DFT results

Pm₃DyO₆ (space group R-3) by r2SCAN => density of states effective mass for electrons 0.47 mₑ, effective density of states in the conduction band at 300 K 8.1e+18 cm⁻³, energy distance from the lowest conduction band to the next 0.49 eV, effective mass of holes 6.9 mₑ, hole DOS effective mass 16 mₑ, effective DOS Nv (T = 300 K) 1.6e+21 cm⁻³
SrLaAgSe₂S (space group Cmcm) by r2SCAN+rVV10 => density of states effective mass for electrons 0.85 mₑ, effective density of states in the conduction band at 300 K 2e+19 cm⁻³, energy distance from the lowest conduction band to the next 0.19 eV, effective mass of holes 1.2 mₑ, hole DOS effective mass 1.3 mₑ, effective DOS Nv (T = 300 K) 3.6e+19 cm⁻³